Computed values

Nickel on the molybdenum site (Ni$_\text{Mo}$) in WC-type molybdenum monocarbide (1 in 18) was studied in GGA-PBEsol, where its density of states within about 0.4 eV of the Fermi energy equals 0.306 states/eV per atom.

Within r²SCAN, a CuCd$_2$P$_2$O$_8$(001) slab [P$\bar{1}$] (6.5 Å film) is found to have a highest spin moment of any atom of 0.692 μ_B.